Computed values

- w-BN (space group P6_3mc, hexagonal), (11-20)-oriented surface, t_film = 3.8 Å: PBE EA 4.02 eV [expt.: BN (cubic, F-43m): electron affinity = -0.3 eV]
- monoclinic Sc5YN6 (space group C2/m, monoclinic), (100)-oriented surface, t_film = 20.6 Å: r²SCAN EA 3.73 eV
- rhombohedral InNaF4 (space group R-3m, rhombohedral), (11-20)-oriented surface, t_film = 7.8 Å: LDA EA 4.53 eV
- orthorhombic ordered W0.5Mo0.5Te2 (space group Pmmn, orthorhombic), free-standing 2D crystal, 2 layers thick: r²SCAN EA 3.76 eV
- 2H-SnS2, free-standing 2D crystal, layer count 1: HSE06@PBE EA 4.94 eV [expt.: SnS2 (P-3m1): electron affinity = 4.16 eV (single crystal, 300 K, slight surface contamination, possible band bending, XPS and IPES)]
- WSeTe (space group P63mc), sheet, 1 layer: LDA (remark: doubtful) EA 4.21 eV
- orthorhombic Pt3Cs2S2Se2 (space group Fmm2, orthorhombic), (110)-oriented surface, t_film = 5.6 Å: PBE0@PBE (remark: doubtful: the step to a band edge, which was taken from another method's bands, may not hold here) EA 2.72 eV
- orthorhombic ordered Sn0.5Si0.5O2 (space group Cmmm, orthorhombic), (010)-oriented surface, t_film = 6.5 Å: PBEsol+D3(BJ) EA 6.04 eV
- monoclinic ordered MoS1.5Se0.5 (space group P2_1/m, monoclinic), free-standing 2D crystal, layer count 1: HSE06@PBE (remark: doubtful) EA 3.97 eV
- monoclinic WSeS (space group C2/m, monoclinic), free-standing 2D crystal, 2 layers thick: r2SCAN+D3(BJ)-ATM EA 3.75 eV
- rhombohedral GaInSSe (space group R3m, rhombohedral), free-standing 2D crystal, 2 layers thick: rev-vdW-DF2 (remark: doubtful) EA 5.02 eV
- NaYF4 (space group R-3m), (11-20) surface, 7.7 Å film: HSEsol EA 1.06 eV
- zinc-blende Si0.5Ge0.5, (110)-oriented surface, 5.9 Å film with H-terminated surfaces: revTPSS EA 3.27 eV
- cubic CdF2, (110)-oriented surface, t_film = 9.4 Å: LDA EA 4.74 eV [expt.: CdF2 (fluorite, Fm-3m): electron affinity = 4 eV (single crystal, photoemission yield)]
- monoclinic AgKSb2S4 (space group C2, monoclinic), (100)-oriented surface, t_film = 13.6 Å: PBE+D4 EA 3.43 eV
- tetragonal ordered Sc0.5In0.5N (space group P4/mmm, tetragonal), (110)-oriented surface, t_film = 9.2 Å: PBE EA 3.85 eV